Computed values

Re–Os pair (neutral atoms, isolated), lowest electronic state found, classical scattering by the repulsive part of the potential, by centre-of-mass energy by scalar-relativistic MP2 (remark: not checked against measurements; less sure, as one determinant describes the pair poorly; far from CCSD(T), as second order isn't enough) -> transport cross-section σ<sub>tr</sub> at E = 100 eV 5.10 Å²